Calculations on CdZn5Te6 (R3m, no. 160) with r2SCAN+rVV10 yield a direction-averaged hole mass mh (harmonic mean) of 0.335 m0.